Computed values

crystal & symmetry & case & theory & defect formation energy E$_{f}$ (E$_{F}$ at midgap, most favorable chemical potentials) [eV] & E$_{form}$ (lowest-energy defect site, midgap E$_{F}$, growth conditions favouring the defect) [eV] \\
\hline
tetragonal ordered Hg$_{0.4}$Cd$_{0.6}$Se$_{0.2}$S$_{0.8}$ & No. 119 & $\mathrm{Li_{Cd}}$ defect & the study of a defect (r2SCAN+rVV10, against HSE06's band edges) & 0.37 & 0.37 \\